First-principles data

Ta3W6Ti2Nb (Immm, No. 71) | r2SCAN meta-GGA | energy of formation: -0.02 eV/atom
Li2Be2PAs (P4mm, No. 99) | DFT (PBEsol) | energy of formation: -0.55 eV/atom